| Crystal | Space group | Functional | Result |
|---|---|---|---|
| tetragonal Co3Rh4 | #139 | r²SCAN | unscreened free-electron (Drude) plasma energy 6.48 eV; minimum unscreened plasma energy over polarizations 5.22 eV; lowest plasmon energy 22.80 eV; plasmonic quality factor −ε1/ε2 at 633 nm 0.56; solar energy absorption of an opaque layer 26 %; light transmittance τv of a 10 nm layer 16 % |
| tetragonal Y2Ir4Ga3Sn | #115 | r²SCAN | unscreened free-electron (Drude) plasma energy 4.24 eV; minimum unscreened plasma energy over polarizations 3.43 eV; lowest plasmon energy 14.20 eV; plasmonic quality factor −ε1/ε2 at 633 nm 0.03; solar energy absorption of an opaque layer 42 %; light transmittance τv of a 10 nm layer 24 % |
| cubic PtCd4 | #229 | r²SCAN | unscreened free-electron (Drude) plasma energy 2.57 eV; lowest plasmon energy 8.44 eV; plasmonic quality factor −ε1/ε2 at 633 nm 0.62; solar energy absorption of an opaque layer 37 %; light transmittance τv of a 10 nm layer 21 %; avg. Im ε_inter for λ from 800 to 2500 nm 23 |
| monoclinic SrTeSe2 | #6 | r²SCAN+rVV10 | unscreened free-electron (Drude) plasma energy 5.12 eV; minimum unscreened plasma energy over polarizations 0.34 eV; lowest plasmon energy 15.19 eV; threshold photon energy ħω_ib for interband absorption 0.34 eV; plasmonic quality factor −ε1/ε2 at 633 nm 0.15; solar energy absorption of an opaque layer 51 % |
| Ba2Cu4Sb3As | P-4m2 | r²SCAN | unscreened free-electron (Drude) plasma energy 4.28 eV; minimum unscreened plasma energy over polarizations 2.30 eV; lowest plasmon energy 12.29 eV; solar energy absorption of an opaque layer 50 %; light transmittance τv of a 10 nm layer 41 %; hyperbolic window width 0.06 eV |
| tetragonal Ba2Pt4Ga3Sb | #115 | r²SCAN | unscreened free-electron (Drude) plasma energy 3.98 eV; minimum unscreened plasma energy over polarizations 2.19 eV; lowest plasmon energy 12.11 eV; plasmonic quality factor −ε1/ε2 at 633 nm 0.57; solar energy absorption of an opaque layer 38 %; light transmittance τv of a 10 nm layer 31 % |
| hexagonal Mn4AlGeC2 | #187 | r²SCAN | unscreened free-electron (Drude) plasma energy 2.84 eV; minimum unscreened plasma energy over polarizations 2.25 eV; lowest plasmon energy 13.61 eV; solar energy absorption of an opaque layer 46 %; light transmittance τv of a 10 nm layer 20 %; hyperbolic window width 0.00 eV |
| Sr2NiZn2 | C2/m | r²SCAN | unscreened free-electron (Drude) plasma energy 3.26 eV; minimum unscreened plasma energy over polarizations 2.66 eV; lowest plasmon energy 10.41 eV; plasmonic quality factor −ε1/ε2 at 633 nm 0.51; solar energy absorption of an opaque layer 35 %; light transmittance τv of a 10 nm layer 34 % |
| La2Rh2AsPO2 | P4mm | r²SCAN | unscreened free-electron (Drude) plasma energy 3.19 eV; minimum unscreened plasma energy over polarizations 0.25 eV; lowest plasmon energy 14.54 eV; solar energy absorption of an opaque layer 62 %; light transmittance τv of a 10 nm layer 38 %; hyperbolic window width 0.44 eV |
| BaCa5Au6 | P2/m | r²SCAN | unscreened free-electron (Drude) plasma energy 5.01 eV; minimum unscreened plasma energy over polarizations 4.95 eV; lowest plasmon energy 10.49 eV; plasmonic quality factor −ε1/ε2 at 633 nm 0.94; solar energy absorption of an opaque layer 35 %; light transmittance τv of a 10 nm layer 61 % |
| Sr2Cu9Al | Cmmm | r²SCAN | unscreened free-electron (Drude) plasma energy 5.30 eV; minimum unscreened plasma energy over polarizations 4.29 eV; lowest plasmon energy 8.87 eV; plasmonic quality factor −ε1/ε2 at 633 nm 1.3; solar energy absorption of an opaque layer 26 %; light transmittance τv of a 10 nm layer 42 % |
| tetragonal ordered ScIn0.75Al0.25 | #123 | r²SCAN | unscreened free-electron (Drude) plasma energy 3.62 eV; minimum unscreened plasma energy over polarizations 3.22 eV; lowest plasmon energy 13.15 eV; solar energy absorption of an opaque layer 47 %; light transmittance τv of a 10 nm layer 27 %; hyperbolic window width 0.00 eV |